First-principles data

Sr2Cu(HSeO3)2(SeO3)2 [P-1] was studied in r2SCAN, where its electron effective mass equals 11.00 m₀.
potassium sodium silver chloride (KNaAgCl3) [#11] was studied in r2SCAN+rVV10, where its electron effective mass equals 0.64 m₀.
Within r2SCAN, strontium scandium sulfide (SrSc2S4) [#62] is found to have an electron effective mass of 0.67 m₀.
Within r2SCAN+rVV10, Ba2CdZnO2Te2 [P3m1] is found to have an electron effective mass of 0.22 m₀.
Within r2SCAN+rVV10, cesium gold iodide (Cs4AuI3) [#65] is found to have an electron effective mass of 1.10 m₀.
Within r2SCAN, PbZr3O8 [I-42m] is found to have an electron effective mass of 1.00 m₀.
Within r2SCAN+rVV10, rubidium gadolinium yttrium sulfide (Rb2GdYS4) [#164] is found to have an electron effective mass of 0.66 m₀.
Within r2SCAN, calcium ruthenium oxide (Ca4Ru6O19) [#197] is found to have an electron effective mass of 3.90 m₀.
La4As2O4S5 [P1] was studied in r2SCAN, where its electron effective mass equals 2.40 m₀.
C9H6IN [#14] was studied in r2SCAN+rVV10, where its electron effective mass equals 3.00 m₀.
HCl [Cmc21] was studied in r2SCAN+rVV10, where its electron effective mass equals 0.48 m₀.
Within r2SCAN, NiPt(CN)6 (nickel(II) hexacyanoplatinate(IV)) [#225] is found to have an electron effective mass of 13.00 m₀.
Within r2SCAN, Zn2GaO2N [#36] is found to have an electron effective mass of 0.20 m₀.
cesium rubidium gold oxide (CsRbAu2O2) [#38] was studied in r2SCAN+rVV10, where its electron effective mass equals 0.87 m₀.
Within r2SCAN, K2Sb4O11 [#12] is found to have an electron effective mass of 0.41 m₀.
LiFe2P3O10 [P21/m] was studied in r2SCAN+U, where its electron effective mass equals 36.00 m₀.
Within r2SCAN, BaGa2SiO6 [C2/c] is found to have an electron effective mass of 0.45 m₀.
Within r2SCAN, GaAsO3 [#160] is found to have an electron effective mass of 0.38 m₀.
Within r2SCAN+rVV10, rubidium gallium tin fluoride (RbGaSn2F8) [#2] is found to have an electron effective mass of 0.62 m₀.
silver nickel manganese oxide (Ag2NiMnO4) [#10] was studied in r2SCAN+U, where its electron effective mass equals 1.10 m₀.
RbGeSbTe3 [#11] was studied in r2SCAN+rVV10, where its electron effective mass equals 0.29 m₀.
Within r2SCAN+U, magnesium niobium molybdenum oxide (Mg2NbMoO6) [#146] is found to have an electron effective mass of 6.30 m₀.
Within r2SCAN+U, YMnF7 [P21/c] is found to have an electron effective mass of 9.00 m₀.
NaEu(CO3)2 [#26] was studied in r2SCAN, where its electron effective mass equals 9.30 m₀.